First-principles data

WC run on CsMg2Cd2As3 (P4mm) finished: ΔEf = -0.45 eV atom⁻¹
SevenNet-0 (machine-learned potential) run on Co3CuNi4 (P4/mmm, no. 123) finished: ΔEf = 0.07 eV atom⁻¹
rMS-RPBEl run on PtAuSb2 (P-3m1, no. 164) finished: ΔEf = -0.31 eV atom⁻¹
DFT (LDA) run on VO (R-3m, no. 166), starting from the R-3m structure (remark: doubtful: it includes the strain energy of another functional's geometry) finished: ΔEf = -2.01 eV atom⁻¹ [expt.: VO (Fm-3m): formation enthalpy = -100 kcal/mol (298 K)]
DFT-HSE06 run on SrCoAl2 (Cmcm) finished: ΔEf = -0.13 eV atom⁻¹
PET-OMat-S (machine-learned potential) run on SiPb (I-4m2, no. 119) finished: ΔEf = 0.57 eV atom⁻¹
r2SCAN+D3(BJ) run on BiSbS4 (P1, no. 1), ordered P1 structure with 60% unlike-atom pairs finished: ΔEf = -0.37 eV atom⁻¹
DFT-PBEsol run on ordered Ba0.75Ca0.25Te (P4/mmm, no. 123) finished: ΔEf = -1.71 eV atom⁻¹
PET-OMat-S (machine-learned potential) run on Pt5NiSnSi2 (I-4m2, no. 119) finished: ΔEf = -0.57 eV atom⁻¹
DFT-PBEsol run on LiZrIrSi (F-43m, no. 216) finished: ΔEf = -0.84 eV atom⁻¹
DFT-r2SCAN run on CdZn2S3 (P3m1) finished: ΔEf = -0.89 eV atom⁻¹
RPA@PBEsol run on WMn2Ni (P4/mmm) (remark: doubtful: it includes the strain energy of another functional's geometry) finished: ΔEf = 0.07 eV atom⁻¹